First-principles data

According to DFT-r2SCAN, a F–vacancy defect pair (FO–VO) in polar orthorhombic HfO2 (Pca21) (most favourable atomic arrangement for each defect charge) (remark: the supercell may bias an open shell's anisotropy; not checked against measurements) has a lowest principal value of the elastic dipole (positive if it expands the crystal) (charge 0) of -5.2 eV, a middle principal value of the elastic dipole (positive if it expands the crystal) (charge 0) of -1.1 eV and a highest principal value of the elastic dipole (positive if it expands the crystal) (charge 0) of 2.8 eV.

According to r²SCAN-D4//ωB97X-D3(BJ), the gas-phase dissociative ionization e⁻ + InMe3(PH3) → InMe3 + PH3⁺ + 2 e⁻ (remark: not checked against measurements) has a thermochemical threshold energy at 0 K of 10.00 eV.

According to HSE06 on r²SCAN geometries, cleavage fracture on (110) planes in SiC (F-43m) (cleaved between atomic layers 1.54 Å apart, each surface terminated by both Si and C) (remark: not checked against measurements) has a relaxed work of separation (both faces together, in the 1×1 cell) of 6.44 J/m².

According to transition-state theory on rev-vdW-DF2//r²SCAN+rVV10, bis(cyclopentadienyl)ruthenium adsorbed on a full inhibitor layer of acetylacetone (enol) (bound by Hacac + NH2* → C5H7O2* + NH3; 3.4 per nm²), less one molecule per cell, on amorphous Si3N4 with 4.3 NH2 and 4.3 NH per nm² (1.16 nm² cell, gas at 10 Pa) (remark: not checked against measurements; one patch of a glass that a learned potential made; the slab has a lower form; with estimated vibrations) has a log10 of the equilibrium fractional coverage by the intact molecule, ignoring reactions (250 °C) of -6.9.